Calculated properties

β-Si<sub>3</sub>N<sub>4</sub>(0001), surface coverage 6.0 NH<sub>2</sub> nm⁻² and 6.0 NH nm⁻², reaction N-SiHCl2* + NH2 → N-SiHCl(NH2)* + Cl (ligand's substitution by a radical; following N-H* + SiHCl3 → N-SiHCl2* + HCl; the grafted Si is bonded to one NH of the surface), 1.50 nm² cell
functional: transition-state theory on rev-vdW-DF2//r2SCAN+rVV10
remark: not checked against measurements; a barrierless path may exist; a higher saddle may lie on the way; a lower path may exist; the products lie above the transition state
lg(r/s⁻¹) per free surface site, gas → TS, 1 Torr, 300 °C: 1.5
lg(r/s⁻¹) per free surface site, gas → TS, 1 Torr, 400 °C: 1.6

hydroxylated α-Al2O3(0001), with 15.3 bridging OH per nm², reaction O-AlMe(OiPr)* + O3 → O-AlMe(OCMe2-OOOH)* (oxidant's insertion; following O-H* + AlMe2(OiPr) → O-AlMe(OiPr)* + CH4; the grafted Al is bonded to one O and one OH of the surface), 1.37 nm² cell
functional: transition-state theory on HSE06-D3(BJ)//r2SCAN+rVV10
remark: not checked against measurements; a barrierless path may exist; a higher saddle may lie on the way; a lower path may exist; a spin crossing wasn't calculated; one determinant describes ozone poorly
lg(r/s⁻¹) per free surface site, gas → TS, 1 Torr, 200 °C: 3.5
lg(r/s⁻¹) per free surface site, gas → TS, 1 Torr, 300 °C: 3.3
lg(r/s⁻¹) per free surface site, gas → TS, 1 Torr, 400 °C: 3.2

Cl-covered Ge(001)-2×1, reaction PH3(g) + Cl* → PH2* + HCl(g) (exchange with a surface group; the two bonds swap partners) at a surface Sn atom next to Ge, 2.56 nm² cell
functional: transition-state theory on ωB97M-V//r2SCAN+rVV10
remark: not checked against measurements
lg(r/s⁻¹) per free surface site, gas → TS, 1 Torr, 300 °C: -3.3
lg(r/s⁻¹) per free surface site, gas → TS, 1 Torr, 400 °C: -2.5
lg(r/s⁻¹) per free surface site, gas → TS, 1 Torr, 500 °C: -1.8

hydroxylated α-cristobalite SiO<sub>2</sub>(101) with 4.9 single silanols per nm², reaction O-Ga(NMe2)2* + H → O-Ga(NMe2)* + HNMe2 (ligand's removal by a hydrogen atom; following O-H* + Ga(NMe2)3 → O-Ga(NMe2)2* + HNMe2; the grafted Ga is bonded to one O and one OH of the surface), 1.63 nm² cell
functional: transition-state theory on r2SCAN+rVV10
remark: not checked against measurements; the saddle may be that of another motion
lg(r/s⁻¹) per free surface site, gas → TS, 1 Torr, 100 °C: 5.0
lg(r/s⁻¹) per free surface site, gas → TS, 1 Torr, 200 °C: 5.1
lg(r/s⁻¹) per free surface site, gas → TS, 1 Torr, 300 °C: 5.1
lg(r/s⁻¹) per free surface site, gas → TS, 1 Torr, 400 °C: 5.2

otherwise uncovered (10-10) surface of GaN, reaction NH3(g) + Cl* → NH2* + HCl(g) (exchange with a surface group; the molecule's H atom bonds to the surface group's Cl atom, and the rest of the molecule stays on the surface) at a surface Ga atom, a neighbouring N bears H, 1.32 nm² cell
functional: transition-state theory on HSE06-D3(BJ)//r2SCAN+rVV10
remark: not checked against measurements; a higher saddle may lie on the way; the barrier may be largely the molecule's release from another site; the products lie above the transition state
lg(r/s⁻¹) per free surface site, gas → TS, 1 Torr, 700 °C: -3.0
lg(r/s⁻¹) per free surface site, gas → TS, 1 Torr, 900 °C: -2.0
lg(r/s⁻¹) per free surface site, gas → TS, 1 Torr, 1100 °C: -1.2
log10[k(700 °C)/s⁻¹], starting from the adsorbed state: -1.0
log10[k(900 °C)/s⁻¹], starting from the adsorbed state: 1.5
log10[k(1100 °C)/s⁻¹], starting from the adsorbed state: 3.3

H-covered Ge(100)-(2×1) at 1 ML (one H per dimer atom), reaction Ge-H* + GaMe3 → Ge-GaMe2* + CH4 (ligand exchange on a hydrogen-ended surface), 1.28 nm² cell
functional: transition-state theory on ωB97M-V//r2SCAN+rVV10
remark: not checked against measurements
lg(r/s⁻¹) per free surface site, gas → TS, 1 Torr, 100 °C: -9.5
lg(r/s⁻¹) per free surface site, gas → TS, 1 Torr, 200 °C: -7.5
lg(r/s⁻¹) per free surface site, gas → TS, 1 Torr, 300 °C: -6.1
lg(r/s⁻¹) per free surface site, gas → TS, 1 Torr, 400 °C: -5.1
log10[k(100 °C)/s⁻¹], starting from the adsorbed state: -3.7
log10[k(200 °C)/s⁻¹], starting from the adsorbed state: -0.3

Si(110), with one H on each top Si atom, etch step (*Si)(*SiH)2Si• + NF3(g) → (*Si)(*SiH)2SiF + NF2(g) (the dangling bond taking F from NF3), 1.25 nm² cell
functional: transition-state theory on r2SCAN+rVV10
remark: this method missed its lab check on barriers; semilocal DFT tends to lower or remove radicals' barriers
common logarithm of the rate in s⁻¹ per empty site for crossing the barrier from the gas at 1 Torr and 25 °C: 3.1
common logarithm of the rate in s⁻¹ per empty site for crossing the barrier from the gas at 1 Torr and 250 °C: 3.2
common logarithm of the rate in s⁻¹ per empty site for crossing the barrier from the gas at 1 Torr and 600 °C: 3.4
log base 10 of the per-second reaction rate constant of the adsorbed species at 25 °C: 11.5

bare bixbyite Y2O3(111), ligand transfer O* + CCl4 → O-CCl3* + Cl*, which hands Cl to a top Y atom (originally bonded to 5 O), 1.94 nm² cell
functional: transition-state theory on RPBE//r2SCAN+rVV10
remark: not checked against measurements; a lower path may exist; the ligand ends on another atom
log10 of the pseudo-first-order rate constant in s⁻¹ per free site, from the gas at 1 Torr and 250 °C: -2.3
log10 of the pseudo-first-order rate constant in s⁻¹ per free site, from the gas at 1 Torr and 350 °C: -1.5